Computed values

Crystal & Case & Method & Remark & Result \\
\hline
the aqueous cleavage of the Si-H bond of Si(OSiH3)(SiH3)2-H (a cluster model of silicon's native oxide) by F⁻ with NH4⁺ & 3 further explicit waters, etchant at 1 mol/L, its parts already together, associative path & LC-ωPBE-D3(BJ)/SMD//B3LYP-D4 & this method missed its lab check; the change with temperature is unreliable & log10 of the Eyring rate per bond in s⁻¹ (80 °C, 1 mol/L of preassociated etchant) -0.3 \\
densified a-SiO$_{2}$ & reaction Si-O + HCl → Si-Cl + H-O of one molecule with one Si-O bond, one site chosen for a low-lying TS, d(Si–O) = 1.65 Å, ∠Si–O–Si = 116°, 4 O on the attacked Si, 2 Si on the leaving O & r2SCAN+rVV10 & the glass is a bond-switching model; rough, as the saddle's unstable mode wasn't resolved & zero-point correction to the transition-state energy (relative to the free gas and the empty glass) 0.12 eV \\